DFT results

InScN2 (space group P3m1) was studied in PBEsol, where its calculated band gap E_g equals 1.12 eV.

Within HSE06@PBE, trigonal GeSiO4 (space group No. 150) (at a pressure of 6 GPa) is found to have a calculated band gap E_g of 6.16 eV.

monoclinic HfTaV2S8 (space group No. 10) was studied in LDA, where its calculated band gap E_g equals 0.00 eV.

L11 NiCu (-2% equibiaxial strain in (0001)) was studied in WC, where its calculated band gap E_g equals 0.00 eV.